DFT results

compound  space group  theory  remark  enthalpy of mixing ΔH_mix from the P21/m end members CoFBr and NiFBr [meV/atom]
CoNiF2Br2  Pm  r²SCAN  doubtful: it includes the strain energy of another functional's geometry  3.539